Within rev-vdW-DF2, the dissociation of adsorbed Si2H6 into adsorbed SiH3SiH2 and H on F-precovered Mo(110) (10.7 F atoms per nm²) (simulation cell of 1.12 nm² in the surface plane) (remark: this method missed its lab check on clean surfaces' barriers; the layer rearranges into a higher form than its reference, and a lower one may exist; the layer has a lower arrangement that the search missed) is found to have a reverse activation barrier from the separately adsorbed products of 2.09 eV.